Calculated properties

Q: What does hybrid DFT (HSE06) give for the complex formed by a Ge dopant on a Si site and an O interstitial (Ge_Si–O_i) in α-quartz silica (P3221) (charge +1, spin 1/2, about C1 symmetry, nucleus: O with 1 O at 1.31 Å and 1 Si at 1.76 Å, part of the defect, 1.31 Å from the atom with the most spin)?
A: The ¹⁷O isotropic hyperfine coupling constant is -45.5 MHz, the uniaxial hyperfine constant b of the oxygen-17 nucleus (A∥ = a + 2b) is -81.6 MHz, the e²qQ/h for ¹⁷O is -13.4 MHz, the asymmetry of the EFG tensor is 0.77, the net unpaired spin inside the atomic Voronoi polyhedron is 0.446 electrons and the s-projected spin magnetization within the atom's PAW sphere is 0.008 electrons.

Q: What does PBEsol on HSE06 geometries give for an As dopant on a Zn site (AsZn) in zinc oxide (charge +2, spin 1/2, about C3v symmetry, nucleus: O with 1 As at 1.86 Å and 3 Zn at 2.09 to 2.14 Å, 1.86 Å from the atom with the most spin, mean of 3 alike) (remark: this charge is never the stable one)?
A: The ¹⁷O isotropic hyperfine coupling constant is -125 MHz, the uniaxial hyperfine constant b of the oxygen-17 nucleus (A∥ = a + 2b) is -20.5 MHz, the e²qQ/h for ¹⁷O is -5.33 MHz and the net unpaired spin inside the atomic Voronoi polyhedron is 0.134 electrons.

Q: What does PBEsol on HSE06 geometries give for a vacancy of Al next to a vacancy of O in theta-Al2O3 (C2/m) (charge -2, spin 1/2, on the Al site with 4 O at a mean 1.77 Å and the O site with 3 Al at a mean 1.83 Å, about Cs symmetry, nucleus: O with 3 Al at 1.75 to 1.85 Å, 1.85 Å from the atom with the most spin, mean of 2 alike)?
A: The ¹⁷O isotropic hyperfine coupling constant is -37.8 MHz, the uniaxial hyperfine constant b of the oxygen-17 nucleus (A∥ = a + 2b) is -2.98 MHz, the e²qQ/h for ¹⁷O is 3.86 MHz and the net unpaired spin inside the atomic Voronoi polyhedron is 0.033 electrons.

Task: estimate the DD-PBE0 on HSE06 geometries result for the complex formed by a C dopant on an O site and a F dopant on an O site (CO–FO) in m-hafnium oxide (charge 0, spin 1/2, on the O site with 4 Hf at a mean 2.20 Å and the O site with 3 Hf at a mean 2.08 Å, about C1 symmetry, nucleus: O with 4 Hf at 2.15 to 2.29 Å, 2.57 Å from the atom with the most spin) (remark: this charge is never the stable one).
Answer: ¹⁷O isotropic hyperfine coupling constant -27.0 MHz, uniaxial hyperfine constant b of the oxygen-17 nucleus (A∥ = a + 2b) -10.2 MHz, e²qQ/h for ¹⁷O -1.01 MHz and net unpaired spin inside the atomic Voronoi polyhedron 0.066 electrons

Q: What does r2SCAN on HSE06 geometries give for a N dopant on an O site (NO) in beta-gallium oxide (C2/m) (charge +2, spin 1/2, on the O site with 3 Ga at a mean 1.91 Å, about C1 symmetry, nucleus: O with 3 Ga at 1.82 to 1.94 Å, 2.84 Å from the atom with the most spin) (remark: in a test radical the isotropic part was over 25% off the all-electron value)?
A: The ¹⁷O isotropic hyperfine coupling constant is -6.83 MHz and the uniaxial hyperfine constant b of the oxygen-17 nucleus (A∥ = a + 2b) is -3.86 MHz.

Q: What does hybrid DFT (HSE06) give for Al on Ge's site in rutile GeO2 (P42/mnm) (charge 0, spin 1/2, about Cs symmetry, nucleus: O with 3 Ge at 1.89 to 1.90 Å, 2.66 Å from the atom with the most spin, mean of 2 alike)?
A: The ¹⁷O isotropic hyperfine coupling constant is -2.63 MHz, the uniaxial hyperfine constant b of the oxygen-17 nucleus (A∥ = a + 2b) is -5.11 MHz, the e²qQ/h for ¹⁷O is 7.63 MHz, the asymmetry of the EFG tensor is 0.19, the net unpaired spin inside the atomic Voronoi polyhedron is 0.025 electrons and the s-projected spin magnetization within the atom's PAW sphere is 0.001 electrons.

Task: estimate the hybrid DFT (HSE06) result for the complex formed by an Al dopant on a Zn site and the In vacancy (AlZn–VIn) in IGZO (P2/m) (Ga and Zn ordered in rows, charge -1, spin 1/2, on the In site with 6 O at a mean 2.19 Å, about Cs symmetry, nucleus: O with 1 Zn at 2.02 Å and 2 In at 2.22 to 2.23 Å, with the most spin).
Answer: ¹⁷O isotropic hyperfine coupling constant -50.6 MHz, uniaxial hyperfine constant b of the oxygen-17 nucleus (A∥ = a + 2b) -133 MHz, e²qQ/h for ¹⁷O -14.6 MHz, asymmetry of the EFG tensor 0.02, net unpaired spin inside the atomic Voronoi polyhedron 0.927 electrons and s-projected spin magnetization within the atom's PAW sphere 0.013 electrons

Q: What does PBEsol on HSE06 geometries give for a N interstitial defect (N_i) in baddeleyite (zirconia) (charge +2, spin 1/2, about C1 symmetry, nucleus: O with 4 Zr at 2.10 to 2.27 Å, 2.46 Å from the atom with the most spin)?
A: The ¹⁷O isotropic hyperfine coupling constant is -12.8 MHz, the uniaxial hyperfine constant b of the oxygen-17 nucleus (A∥ = a + 2b) is -3.85 MHz, the e²qQ/h for ¹⁷O is -1.02 MHz and the net unpaired spin inside the atomic Voronoi polyhedron is 0.023 electrons.

Q: What does r2SCAN on HSE06 geometries give for C on O's site in HfZrO4 (Pc) (polar orthorhombic phase, Hf and Zr in alternate (001) planes, charge -1, spin 1/2, on the O site with 2 Hf and 2 Zr at a mean 2.19 Å, about C1 symmetry, nucleus: O with 2 Zr at 2.13 to 2.25 Å and 2 Hf at 2.15 to 2.27 Å, 2.53 Å from the atom with the most spin) (remark: this charge is never the stable one; in a test radical the isotropic part was over 25% off the all-electron value)?
A: The ¹⁷O isotropic hyperfine coupling constant is -36.1 MHz and the uniaxial hyperfine constant b of the oxygen-17 nucleus (A∥ = a + 2b) is -10.7 MHz.

Task: estimate the hybrid DFT (HSE06) result for Sn on In's site next to a vacancy of In in bixbyite In2O3 (Ia-3) (charge -1, spin 1/2, on the In site with 6 O at a mean 2.18 Å and the In site with 6 O at a mean 2.19 Å, about C1 symmetry, nucleus: O with 4 In at 2.17 to 2.26 Å, 2.73 Å from the atom with the most spin) (remark: this charge is never the stable one).
Answer: ¹⁷O isotropic hyperfine coupling constant -4.82 MHz, uniaxial hyperfine constant b of the oxygen-17 nucleus (A∥ = a + 2b) -8.68 MHz, e²qQ/h for ¹⁷O 1.99 MHz, asymmetry of the EFG tensor 0.75, net unpaired spin inside the atomic Voronoi polyhedron 0.046 electrons and s-projected spin magnetization within the atom's PAW sphere 0.001 electrons

Q: What does hybrid DFT (HSE06) give for an O interstitial (O_i) in magnesium oxide (charge -1, spin 1/2, about D3d symmetry, nucleus: O with 6 Mg at 2.00 to 2.25 Å, 2.47 Å from the atom with the most spin, mean of 6 alike) (remark: this charge is never the stable one)?
A: The ¹⁷O isotropic hyperfine coupling constant is -7.77 MHz, the uniaxial hyperfine constant b of the oxygen-17 nucleus (A∥ = a + 2b) is -2.41 MHz, the e²qQ/h for ¹⁷O is 1.77 MHz, the asymmetry of the EFG tensor is 0.17, the net unpaired spin inside the atomic Voronoi polyhedron is 0.013 electrons and the s-projected spin magnetization within the atom's PAW sphere is 0.001 electrons.